First-principles data

- the reaction RuOF* → RuF* + O* on Ru(0001) precovered with 5.9 N per nm², 1.02 nm² cell: harmonic transition-state theory on r²SCAN+rVV10//rev-vdW-DF2 (remark: the same calculation in rev-vdW-DF2 missed its lab check on clean surfaces' barriers) log10 of the forward rate constant in s⁻¹ (200 °C) 9.3, log10 of the forward rate constant in s⁻¹ (300 °C) 9.9, log10 of the forward rate constant in s⁻¹ (400 °C) 10.2, log10 of the backward rate constant in s⁻¹ (300 °C, per site at unit coverages) 7.2
- the reaction BH2Br* → BHBr* + H* on Mo(110): harmonic transition-state theory on rev-vdW-DF2 (remark: this method missed its lab check on barriers) log10 of the forward rate constant in s⁻¹ (200 °C) 8.6, log10 of the forward rate constant in s⁻¹ (300 °C) 9.5, log10 of the forward rate constant in s⁻¹ (400 °C) 10.1, log10 of the backward rate constant in s⁻¹ (300 °C, per site at unit coverages) 8.2, log10 of the reaction probability per collision from the gas (300 °C) 0.0
- the reaction IrCp(CO)2* → Ir(cyclo[CCHCHCHCH])(CO)2* + H* on Ir(111): harmonic transition-state theory on RPBE//rev-vdW-DF2 log10 of the forward rate constant in s⁻¹ (200 °C) 7.2, log10 of the forward rate constant in s⁻¹ (300 °C) 8.3, log10 of the forward rate constant in s⁻¹ (400 °C) 9.1, log10 of the backward rate constant in s⁻¹ (300 °C, per site at unit coverages) 4.1, log10 of the reaction probability per collision from the gas (300 °C) 0.0